Computed values

Ca2LaCu6 (space group Imma) by DFT-r2SCAN → width of the hyperbolic range of photon energy 0.00 eV, chroma C* 7, lightness L* 80.7, redness a* 0.00, yellowness b* 7, least plasma energy over polarisations 3.33 eV
intermetallic Fe$_8$Zn (space group I4/mmm, no. 139) by DFT-r2SCAN → width of the hyperbolic range of photon energy 0.00 eV, chroma C* 6, lightness L* 79, redness a* -3, yellowness b* 5, least plasma energy over polarisations 5.72 eV
terbium scandium telluride TbScTe (space group P4/nmm, no. 129) by r2SCAN+rVV10 → width of the hyperbolic range of photon energy 0.00 eV, chroma C* 9, lightness L* 75, redness a* -2, yellowness b* 9, least plasma energy over polarisations 1.63 eV
B2 nickel monosilicide by DFT-r2SCAN → width of the hyperbolic range of photon energy 0.00 eV, chroma C* 17, lightness L* 85.1, redness a* -2, yellowness b* 17, least plasma energy over polarisations 5.88 eV
intermetallic InSnBi (space group Pnma, no. 62) by r2SCAN+rVV10 → width of the hyperbolic range of photon energy 0.00 eV, chroma C* 0.0, lightness L* 92, redness a* 0.00, yellowness b* 0.0, least plasma energy over polarisations 5.59 eV
cobalt gallium germanide Co$_4$Ga$_3$Ge (space group R3, no. 146) by DFT-r2SCAN → width of the hyperbolic range of photon energy 0.00 eV, chroma C* 10, lightness L* 77.2, redness a* 1, yellowness b* 10, least plasma energy over polarisations 2.32 eV
intermetallic Zr$_6$Cu$_7$Zn$_{16}$ (space group Fm-3m, no. 225) by DFT-r2SCAN → width of the hyperbolic range of photon energy 0.00 eV, chroma C* 7, lightness L* 80, redness a* -3, yellowness b* 7, least plasma energy over polarisations 2.46 eV
intermetallic TmMgGa (space group P-62m, no. 189) by DFT-r2SCAN → width of the hyperbolic range of photon energy 0.00 eV, chroma C* 2, lightness L* 83, redness a* -1, yellowness b* 2, least plasma energy over polarisations 1.49 eV
Ni3Bi2S2 (space group C2/m) by DFT-r2SCAN → width of the hyperbolic range of photon energy 0.00 eV, chroma C* 1, lightness L* 76.5, redness a* 1, yellowness b* 0.0, least plasma energy over polarisations 3.25 eV
intermetallic Y$_4$Co$_3$Ga$_{16}$ (space group P4/mmm, no. 123) by DFT-r2SCAN → width of the hyperbolic range of photon energy 0.00 eV, chroma C* 0.0, lightness L* 81, redness a* 0.00, yellowness b* 0.0, least plasma energy over polarisations 1.52 eV
zirconium manganese antimonide Zr$_5$MnSb$_2$ (space group I4/mcm, no. 140) by DFT-r2SCAN → width of the hyperbolic range of photon energy 0.00 eV, chroma C* 6, lightness L* 75, redness a* 3, yellowness b* 5, least plasma energy over polarisations 1.74 eV
RhZn7 (space group Fm-3m) by DFT-r2SCAN → width of the hyperbolic range of photon energy 0.00 eV, chroma C* 3, lightness L* 82, redness a* -1, yellowness b* 3, least plasma energy over polarisations 6.62 eV
scandium hafnium silicide ScHfSi$_2$ (space group Amm2, no. 38) by DFT-r2SCAN → width of the hyperbolic range of photon energy 0.00 eV, chroma C* 4, lightness L* 73, redness a* 2, yellowness b* -3, least plasma energy over polarisations 2.78 eV
nickel gallium arsenide Ni$_7$GaAs$_2$ (space group I4/mmm, no. 139) by DFT-r2SCAN → width of the hyperbolic range of photon energy 0.00 eV, chroma C* 11, lightness L* 83, redness a* -2, yellowness b* 11, least plasma energy over polarisations 3.98 eV
intermetallic SrNdPt$_4$ (space group F-43m, no. 216) by DFT-r2SCAN → width of the hyperbolic range of photon energy 0.00 eV, chroma C* 8, lightness L* 80, redness a* 3, yellowness b* 7, least plasma energy over polarisations 4.54 eV
Heusler Ni$_2$TaAl by DFT-r2SCAN → width of the hyperbolic range of photon energy 0.00 eV, chroma C* 7, lightness L* 73.4, redness a* -6, yellowness b* 4, least plasma energy over polarisations 4.20 eV
scandium oxide Sc$_5$O (space group C2/c, no. 15) by DFT-r2SCAN → width of the hyperbolic range of photon energy 0.00 eV, chroma C* 1, lightness L* 75.3, redness a* -1, yellowness b* 1, least plasma energy over polarisations 1.19 eV
calcium gold germanide Ca$_4$Au$_5$Ge$_3$ (space group Cm, no. 8) by DFT-r2SCAN → width of the hyperbolic range of photon energy 0.03 eV, chroma C* 7, lightness L* 77, redness a* -2, yellowness b* 7, least plasma energy over polarisations 1.56 eV
ordered Hf$_{0.25}$Ti$_{0.75}$ (space group P6$_3$/mmc, no. 194) by DFT-r2SCAN → width of the hyperbolic range of photon energy 0.00 eV, chroma C* 3, lightness L* 82, redness a* -2, yellowness b* 2, least plasma energy over polarisations 3.64 eV
Ti$_2$CdC MAX phase by DFT-r2SCAN → width of the hyperbolic range of photon energy 0.00 eV, chroma C* 5, lightness L* 71, redness a* 4, yellowness b* -3, least plasma energy over polarisations 2.00 eV
calcium gallium germanide Ca$_2$Ga$_3$Ge (space group P3m1, no. 156) by DFT-r2SCAN → width of the hyperbolic range of photon energy 0.08 eV, chroma C* 7, lightness L* 71.4, redness a* 6, yellowness b* -2, least plasma energy over polarisations 1.86 eV
full-Heusler Co$_2$MnAl by DFT-r2SCAN → width of the hyperbolic range of photon energy 0.00 eV, chroma C* 8, lightness L* 74, redness a* 0.00, yellowness b* -8, least plasma energy over polarisations 2.31 eV
terbium cobalt germanide Tb$_2$Co$_3$Ge$_5$ (space group Ibam, no. 72) by DFT-r2SCAN → width of the hyperbolic range of photon energy 0.00 eV, chroma C* 2, lightness L* 73, redness a* -1, yellowness b* -1, least plasma energy over polarisations 2.54 eV
K2Mg5Sn3 (space group I4/mmm) by DFT-r2SCAN → width of the hyperbolic range of photon energy 0.10 eV, chroma C* 3, lightness L* 80, redness a* -3, yellowness b* 0.0, share of sunlight that a flat surface absorbs 51 %